## ruthenium (0001) with 100% of its fcc hollows filled by adsorbed H, reaction BuSH → SH* + C4H9* (BuSH = butanethiol), lateral cell area: 1.01 nm²
optB88-vdW//r2SCAN+rVV10 results
remark: r2SCAN+rVV10 missed its lab check on barriers
activation barrier (from the adsorbed state): 1.67 eV
transition-state energy (relative to the separated reactants): 0.99 eV

## SiH2Cl adsorbed on the Si-terminated (10-11) surface of hexagonal MoSi2
r2SCAN+rVV10//rev-vdW-DF2 results
remark: the same calculation in rev-vdW-DF2 missed its lab check; a pose with a barely broken bond is lower; some starts fell apart, so it may be short-lived
formation energy (against SiH4(g), HCl(g) and H2(g)): -1.61 eV